When NaBiO2 (R-3m, No. 166) is calculated with DFT-PBEsol, the direction-averaged hole mass mh (harmonic mean) is 2.574 mₑ.

We ran DFT-PBEsol on scandium orthoniobate (Cmmm, No. 65) (+2.4% shear strain between [100] and [001]) and found that its direction-averaged hole mass mh (harmonic mean) is 2.067 mₑ, its E_strained − E_unstrained is 2.716 meV atom⁻¹ and its stress in shear is 3.029 GPa.

We ran PBE+D3(BJ) on BiSbSTe2 (R3m, No. 160) and found that its direction-averaged hole mass mh (harmonic mean) is 0.119 mₑ.

We ran DFT-PBEsol on Ba2ScNbO6 (P4/mmm, No. 123) (-1% biaxial strain in the (001) plane) (remark: doubtful) and found that its direction-averaged hole mass mh (harmonic mean) is 1.616 mₑ.

We ran DFT-PBEsol on ScCu2AlO4 (C2/m, No. 12) (+1.5% biaxial strain in the (001) plane, other dimensions held) (remark: doubtful) and found that its direction-averaged hole mass mh (harmonic mean) is 5.210 mₑ and its E_strained − E_unstrained is 6.243 meV atom⁻¹.

When ordered Ga0.5Al0.5N (P3m1, No. 156) (+1.5% biaxial strain in the (11-20) plane, other dimensions held) is calculated with DFT (LDA), the direction-averaged hole mass mh (harmonic mean) is 0.623 mₑ, the E_strained − E_unstrained is 7.245 meV atom⁻¹ and the ⟨σ∥⟩ (tension positive) is 7.001 GPa.

We ran DFT-PBEsol on Ti3SiO8 (P2/m, No. 10) and found that its direction-averaged hole mass mh (harmonic mean) is 2.004 mₑ.

When rubidium cadmium tribromide (P63/mmc, No. 194) is calculated with DFT-r2SCAN (remark: doubtful), the direction-averaged hole mass mh (harmonic mean) is 0.970 mₑ.

We ran DFT-PBEsol on ordered In0.5Ga0.5N (P3m1, No. 156) (+1.2% shear strain between [0001] and [1-100]) and found that its direction-averaged hole mass mh (harmonic mean) is 0.139 mₑ, its E_strained − E_unstrained is 0.362 meV atom⁻¹ and its stress in shear is 0.724 GPa.

When YSc3GaN5 (R3m, No. 160) is calculated with DFT-PBEsol (remark: doubtful: the gap is so narrow that the bands may be inverted), the direction-averaged hole mass mh (harmonic mean) is 0.559 mₑ.

When RbPbI2Br (P4/mmm, No. 123) (at 4 GPa) is calculated with DFT-PBE (remark: doubtful: the gap is so narrow that the bands may be inverted), the direction-averaged hole mass mh (harmonic mean) is 0.023 mₑ.

We ran DFT (LDA) on Li2SrGeS4 (I-42m, No. 121) (+0.8% biaxial strain in the (001) plane) and found that its direction-averaged hole mass mh (harmonic mean) is 0.708 mₑ, its E_strained − E_unstrained is 0.683 meV atom⁻¹ and its ⟨σ∥⟩ (tension positive) is 0.765 GPa.

We ran DFT (LDA) on WAs2O7 (P21/c, No. 14) and found that its direction-averaged hole mass mh (harmonic mean) is 2.013 mₑ.

When ordered Ge0.1Si0.9 (R3m, No. 160) is calculated with GFN1-xTB (tight binding), the direction-averaged hole mass mh (harmonic mean) is 0.288 mₑ.

When magnesium germanium nitride (R3m, No. 160) is calculated with DFT-PBEsol (remark: doubtful: the gap is so narrow that the bands may be inverted), the direction-averaged hole mass mh (harmonic mean) is 0.284 mₑ.

When KLaZr2O6 (Amm2, No. 38) is calculated with DFT-PBE, the direction-averaged hole mass mh (harmonic mean) is 1.394 mₑ.